First-principles data

| crystal | space group | theory | remark | mixing energy relative to Hg$_2$SiS$_4$ and Hg$_2$SiSe$_4$ in the I$\bar{4}$ structure [meV per atom] |
|---|---|---|---|---|
| Hg$_2$SiSe$_2$S$_2$ | P1, no. 1 | PBEsol+D3(BJ) | doubtful: it includes the strain energy of another functional's geometry | 1.457 |